First-principles data

[r2SCAN] amorphous InGaZnO4, O atom (of a hydroxyl; neighbours Zn at 1.97 Å (which has 4 O), Zn at 2.10 Å (5 O), In at 2.18 Å (6 O); H at 0.993 Å; 0.99 Å from the defect) at interstitial H (charge -1; as a hydroxyl; nearest metals Zn at 2.4 Å, Zn at 2.5 Å, Zn at 2.6 Å, In at 2.6 Å and Ga at 2.8 Å) (remark: such values missed their lab check; a learned potential made the glass; it may ionize in a larger cell; metals trap two of the electrons, and in HSE06 such forms are almost never as stable as charge +1): ¹⁷O quadrupole coupling C_Q (eQV_zz/h) = -4.44 MHz, asymmetry parameter of the nuclear quadrupole interaction = 0.30